First-principles data

According to r2SCAN+D3(BJ)-ATM, Al4NP3 (R3m, No. 160) has an electron effective mass m* of 0.23 m_e.

At the r2SCAN meta-GGA level, CaAgGa2Ge (I4mm, No. 107) shows a DOS within ~0.2 eV of EF of 0.205 states/eV per atom, a direction-averaged ωp of 4.703 eV, an in-plane Drude plasma frequency of 5.555 eV, a c-axis Drude plasma frequency of 2.157 eV, a direction-averaged ρλ of 22.15 10⁻¹⁶ Ω m² and a (ρλ)_ab of 16.06 10⁻¹⁶ Ω m².